[DFT-r2SCAN] Sc5CoZn4 [P4/mmm]: formation enthalpy = -0.39 eV per atom
[DFT-r2SCAN] Ta4GaC2 [Cmcm]: elastic stiffness C11 = 374 GPa, elastic stiffness C12 = 208 GPa, elastic stiffness C13 = 177 GPa, elastic stiffness C22 = 318 GPa, elastic stiffness C23 = 205 GPa, elastic stiffness C33 = 379 GPa
[r2SCAN+rVV10] CoPt2Te6 [C2/m, No. 12]: average net Bader charge per Co atom = 0.15 e, average net Bader charge per Pt atom = -0.45 e, average net Bader charge per Te atom = 0.12 e
[r2SCAN+rVV10] TlSrPSe4 [P2_1/m, No. 11]: Tl-site Vzz = 4.43 ×10²¹ V/m², Tl quadrupolar asymmetry parameter ηQ = 0.51, Sr-site Vzz = -3.01 ×10²¹ V/m², Sr quadrupolar asymmetry parameter ηQ = 0.70, Sr NQCC (absolute value) = 22.2 MHz, highest-frequency Sr NQR line = 3.54 MHz